{"formula": "amorphous Si64Al36 oxide", "xc": "HSE06", "remark": "a learned potential made the glass", "calculated bandgap with tail states [eV]": 5.852}
{"formula": "amorphous Si91Ta9 oxide", "xc": "HSE06", "remark": "a learned potential made the glass", "calculated bandgap with tail states [eV]": 5.725}
{"formula": "amorphous Ta₀.₂₈₅₇O₀.₇₁₄₃", "xc": "HSE06", "remark": "a learned potential made the glass", "calculated band gap including tail states [eV]": 4.88}
{"formula": "amorphous SiO₂-MgO (32 mol% MgO, balance SiO₂)", "xc": "HSE06", "remark": "a learned potential made the glass", "calculated bandgap with tail states [eV]": 5.501}
{"formula": "amorphous Si₀.₄₂Al₀.₂₉Ta₀.₂₉O₁.₂₄N₀.₅₁", "xc": "HSE06", "remark": "a learned potential made the glass", "calculated bandgap with tail states [eV]": 3.554}
{"formula": "amorphous SiO₂-MgO-Al₂O₃ (35.5 mol% MgO and 7.5 mol% Al₂O₃, balance SiO₂)", "xc": "HSE06", "remark": "a learned potential made the glass", "calculated bandgap with tail states [eV]": 5.342}
{"formula": "amorphous Al₀.₅Si₀.₅O₁.₂₇N₀.₃₂", "xc": "HSE06", "remark": "a learned potential made the glass", "calculated bandgap with tail states [eV]": 4.675}
{"formula": "amorphous SiO₂-La₂O₃-Al₂O₃-MgO (21.6 mol% MgO, 18.9 mol% La₂O₃ and 16.2 mol% Al₂O₃, balance SiO₂)", "xc": "HSE06", "remark": "a learned potential made the glass", "calculated bandgap with tail states [eV]": 5.587}
{"formula": "amorphous Al₂O₃-SiO₂-Sc₂O₃ (34.8 mol% Al₂O₃ and 7.1 mol% Sc₂O₃, balance SiO₂)", "xc": "r2SCAN", "remark": "a learned potential made the glass", "calculated bandgap with tail states [eV]": 4.116}
{"formula": "amorphous Si₀.₆₉Y₀.₃₁O₁.₃₉N₀.₃", "xc": "r2SCAN", "remark": "a learned potential made the glass", "calculated bandgap with tail states [eV]": 3.889}
{"formula": "amorphous Si₀.₅₉Y₀.₄₁O₁.₅₉N₀.₁₄", "xc": "HSE06", "remark": "a learned potential made the glass", "calculated bandgap with tail states [eV]": 5.162}
{"formula": "amorphous Ta₂O₅-doped SiO₂ (22.7 mol% Ta₂O₅)", "xc": "HSE06", "remark": "a learned potential made the glass", "calculated bandgap with tail states [eV]": 4.984}